Formula & System & Functional & Remark & Result \\
\hline
wet-etch step in which aqueous HF$_{2}$⁻ breaks the Si-Ge bond of the SiGe cluster model Si(OH)F$_{2}$-GeH$_{3}$ & 3 further explicit waters, etchant at 1 mol/L, associative path & ωB97M-V/SMD//B3LYP-D4 & this method missed its lab check; in ωB97M-V/SMD it lies below a neighboring minimum, so is no barrier from that side & G$_{rel}$ of the 4th TS (H transfer, 25 °C, zero at separated reactants) 4.6 kJ mol⁻¹; ΔG(TS5) vs. separated reactants (H transfer, 25 °C) -1.3 kJ mol⁻¹ \\
H$_{3}$PO$_{4}$-induced splitting of ZrF$_{3}$-OZr(OH)$_{3}$ (ZrO$_{2}$ model cluster) at its Zr–O bond under aqueous conditions & 3 further explicit waters, etchant at 1 mol/L, a path on which the metal first binds the new group & ωB97M-V/SMD//B3LYP-D4 & this method missed its lab check; includes the metal's uptake of water; the metal may hold too few waters; forms with a further bridge, which can be much lower, were left out & Gibbs free energy of the fourth transition state (Zr-O bond cleavage) relative to the separated reactants at 25 °C -102.0 kJ mol⁻¹; ΔG$_{PC}$ relative to isolated reactants (T = 25 °C) -102.6 kJ mol⁻¹ \\